Simulation summary

single interstitial Cu atom in a-GeO2, q = +1, cell-to-cell mean / DFT-r2SCAN (remark: a learned potential made the glass) / Bader charge of Cu at the migration saddle point: 0.77 e / saddle-point net spin moment for migration: 0 μ_B / distance from Cu to its nearest atom at the transition state of migration: 1.97 angstrom / deformation energy of the glass at the diffusion transition state: 0.61 eV
Co(0001) bearing 1.2 terrace I per nm², etch step *CoI + *I → CoI2(g) (the Co is an adatom, and takes I from the terrace), 0.84 nm² surface cell / r²SCAN+rVV10 (remark: the open-shell product is less sure) / zero-point correction to the reaction energy to the separated products: -0.02 eV
reaction CH6N⁺(aq) ⇌ CH5N(aq) + H⁺(aq), ligand, in any protonation state: methylamine / LC-ωPBE-D3(BJ)/SMD//B3LYP-D4 with no outer waters and a literature proton hydration energy (remark: the same calculation in ωB97M-V/SMD missed its lab check; the method's mean absolute error on like measurements is 3.8 log units) / ionisation constant pKa at 25 °C: 10.7
rock salt-type GaN:Zn,Si (4.17% Zn, 4.17% Si, relative to all cations), relaxed lattice parameters and positions (zero stress), one Ga44Zn2Si2N48 SQS, no configurational averaging / DFT-r2SCAN (remark: the same calculation in HSE06 missed its lab check) / calculated energy gap (counting any defect levels): 0.90 eV
bare (0001) facet of β-phase Si3N4, band of the antisymmetric C-H stretch of CH3 bonded to N (mixed with the symmetric C-H stretch of CH3 bonded to C; the lower in wavenumber of 2 such; 2 modes per cell) at the reacting site after the step Hf(NEtMe)4 → Hf(NEtMe)3* + NEtMe*, cell area 1.5 nm² / rev-vdW-DF2 (remark: such values missed their lab check in r2SCAN+rVV10; the product may have lower forms) / intensity-weighted mean harmonic frequency: 2916 1/cm
amorphous InGaZnO4 (cooled at 3 K/ps), Ga atom (bonded to 4 O at 1.79 to 1.91 Å), defect-free, quenched sample 7 / r²SCAN with semicore states (remark: such values missed their lab check; a learned potential made the glass) / nuclear quadrupole coupling constant C_Q of ⁷¹Ga: -17.7 MHz
the gas-phase reaction ZrCl(NH2)3 → Zr(NH2)3 + Cl / ωB97M-V//PBE0-D3(BJ) (remark: not checked against measurements) / DH_298 (bond dissociation enthalpy): 512.2 kJ mol⁻¹ / ΔG (298 K, 1 bar): 473 kJ mol⁻¹ / ΔG (500 K, 1 bar): 447 kJ mol⁻¹ / ΔG (700 K, 1 bar): 421 kJ mol⁻¹
fluorine-terminated m-ZrO2(-111) with a F surface density of 18.0 nm⁻², ligand transfer F* + BCl3 → Cl* + BFCl2, which hands Cl to a top Zr atom (originally bonded to 5 F and 3 O; already with 2 Cl in place of as many F), 1.33 nm² surface cell / r²SCAN+rVV10 (remark: the starting surface has a lower form; the surface is metastable, as it has a lower form) / Cl-Zr separation at the saddle point (bond formed in the reaction): 2.66 angstrom / B-F separation at the saddle point (bond formed in the reaction): 1.48 angstrom / B-Cl separation at the saddle point (bond broken in the reaction): 1.99 angstrom / lower bound on the barrier's imaginary frequency along the reaction coordinate at the transition state: 53 1/cm
a-Al2O3 (7.2 OH/nm²), reaction O-H* + GaMe3 → O-GaMe2* + CH4 (GaMe3 = trimethylgallium) at a full inhibitor layer of aniline (bound by aniline + OH* → C6H6N* + H2O; 4.5 per nm²), less one molecule per cell,, 1.11 nm² supercell, gas pressure 10 Pa / transition-state theory on HSE06-D3(BJ)//r²SCAN+rVV10 (remark: not checked against measurements; a higher saddle may lie on the way; one patch of a glass that a learned potential made; the slab has a lower form; with estimated vibrations) / Arrhenius activation energy Ea with the adsorbed state as initial state, T = 250 °C: 1.23 eV / log10 of the forward rate constant from the adsorbed state (s⁻¹) at 250 °C: -3.2 / log10 of the rate constant of the reverse reaction in s⁻¹ at 250 °C: -4.8 / log10 of the fraction of impinging molecules that react at 250 °C: -11.7
OSG network (SiCOH) of composition Si27C18O45H54 with 1.5 silicon atoms per CH3 group, reaction Si-O + HCl → Si-Cl + H-O of one molecule with one Si-O bond, for one reaction site picked to give a low-energy product, where O joining 2 Si at 140° is displaced from Si bonded to 3 O and 1 C, breaking a 1.64 Å bond / PBE0-D3(BJ) on r²SCAN+rVV10 geometries (remark: not checked against measurements; the glass is a bond-switching model) / relative energy ΔE of the reactant complex (free gas + empty glass = 0): -0.19 eV
interstitial H near the strained-Si0.5Ge0.5/Si(001) interface (pseudomorphic), d = 6.8 Å into Si from interface 1, 2-fold Si coordination for q = +1, 1-fold for q = -1 / DFT-HSE06 (remark: one site in one model; a metastable level; this method missed its lab check) / (0/-1) charge transition level above the Si VBM: 0.63 eV / trap depth below the Si conduction band, 0/-1 transition: 0.50 eV
AlMo3 [#223], titanium incorporated on the aluminum sublattice / DFT-PBEsol (remark: not checked against measurements) / formation energy relative to the most stable Ti site in the extreme Mo-rich limit, where a native defect has zero formation energy: 0.00 eV / formation energy relative to the most stable Ti site in the extreme Al-rich limit, where a native defect has zero formation energy: 2.08 eV / formation energy relative to the most stable Ti site, at the midpoint of the chemical potential range: 0.72 eV
bare C54-TiSi2(001), C atom (bonded to H and 3 F) of intact adsorbed CHF3, coverage 0.64 per nm² / r²SCAN+rVV10 (remark: the thin slab distorts; the surface is metastable, as it has a lower form) / bond distance R(C–H): 1.09 angstrom / smallest bond length d(C–F): 1.32 angstrom / maximum bond distance r_max(C–F): 1.39 angstrom / vertical position with respect to the top non-H surface atom prior to adsorption: 3.2 angstrom
regular As-As bond with added H near the interface of Al2O3 on As-terminated In0.5Ga0.5As(001), d = 1.2 Å into In0.5Ga0.5As, interface 1: upper As-term. In0.5Ga0.5As(001)/Al2O3 / TASK (remark: one site in one model; shallow levels aren't counted; includes a wider rearrangement of the stack) / sole stable charge state within the In0.5Ga0.5As band gap: 1 e
surface reaction CH3OH_ads → CH3O_ads + H_ads on CoSi2(110), Co/Si termination / RPBE//rev-vdW-DF2 / activation energy from the adsorbed reactant: 0.61 eV / transition-state energy referenced to the vapor-phase reactant: 0.43 eV
clean W(110), full inhibitor layer of butanethiol (bound by BuSH → C4H9* + S* + ½ H2), A = 1.48 nm², θ = 2.7 molecules nm⁻² / rev-vdW-DF2//r²SCAN+rVV10 (remark: r2SCAN+rVV10 missed its lab check on layers' densities and losses; the first product reacted further; this form may be reached only by further steps) / average reaction energy per molecule: -4.00 eV / ΔE_rxn for re-adsorbing the most weakly bound molecule: -3.72 eV
silicon, substitutional nitrogen paired with interstitial carbon, ground-state structure at each charge state q / DD-r²SCAN / (+/0) CTL above the VBM: 0.34 eV / shift per unit pressure of the (+1/0) defect level measured from the valence band edge, ET − EV: -13 meV/GPa / pressure coefficient of the (+1/0) transition level relative to the conduction band, as depth below the CBM: -4 meV/GPa
MFM capacitor at 0 V (ferroelectric: tetragonal P4mm BaTiO3 (001), both electrodes: Ag (001)), 16 cation planes thick, ending in TiO2 below and BaO above, fcc Ag strained to fit the film, abrupt single-domain model, polarized toward the top interface / LDA on r²SCAN+rVV10 geometries (remark: the same calculation in HSE06 missed its lab check; carriers spilled into the film in r2SCAN+rVV10, so barriers and fields reflect a pinned band edge, not the interface) / electron barrier Φe at the interface with negative bound polarization charge: -0.12 eV / φBn at the interface where P points from the film into the electrode: -0.12 eV / φBp at the interface where P points from the electrode into the film: 1.90 eV / hole barrier Φh at the interface with positive bound polarization charge: 1.89 eV
electron-impact fragmentation of BH3(OH2) gas into the cation BH2(OH2)⁺ and the atomic anion H⁻ / r²SCAN-D4//ωB97X-D3(BJ) (remark: not checked against measurements) / thermochemical reaction threshold ΔE(0 K): 9.31 eV
monoclinic HfO2 [P21/c], Ru on Hf's site, net spin 2 μB at charge +2 and 3 μB at charge +1 / HISS (remark: a lower electronic state was found; the host also self-traps holes; such values missed their lab check) / vertical optical ionization energy, hole to the valence band, initial charge state +2: 2.20 eV
O-vacancy defect near the interface of an amorphous Al2O3 film on amorphous InGaZnO4, depth in a-InGaZnO4 = 0.2 Å, relative to interface 1 / TASK (remark: one site in one model; a metastable level in HSE06; the same calculation in HSE06 missed its lab check) / (+1/0) charge transition level above the VBM of amorphous InGaZnO4: 1.31 eV
the aqueous oxidation of the Si-H bond of Si(GeH3)(OH)2-H (a cluster model of SiGe) by HO2⁻, 3 further explicit waters, etchant at 1 mol/L, multistep oxidation / ωB97M-V/C-PCM//B3LYP-D4 (remark: this method missed its lab check; the change with temperature is unreliable) / common logarithm of the transition-state theory (TST) rate per bond per second in 1 molar etchant at 80 °C: 4.1
RuH2(PF3)_ads → RuH(PF3)_ads + H_ads step on the Ru/Si-terminated surface of CsCl-type RuSi(110) / rev-vdW-DF2 / Ru-H bond length in the transition state (breaking bond): 2.10 angstrom / magnitude of the imaginary vibrational wavenumber at the saddle point, slab kept rigid: 60 1/cm / net atomic Bader charges summed over the adsorbate in the transition state: -0.95 e / zero-point energy correction to the forward activation energy: -0.08 eV
wurtzite GaN [P63mc], B on Ga's site next to F on N's site, charge +2, atom: F with 3 Ga at 2.08 to 2.13 Å, part of the defect / r²SCAN ΔSCF (remark: such values missed their lab check, which had only other elements) / F 1s core-level shift with respect to F_N in the +2 charge state: -0.26 eV / initial-state contribution to the F 1s core-level shift relative to substitutional F on the N site in charge state +2: -0.44 eV / final-state relaxation contribution to the F 1s BE shift (reference: F on the N sublattice at charge +2): 0.18 eV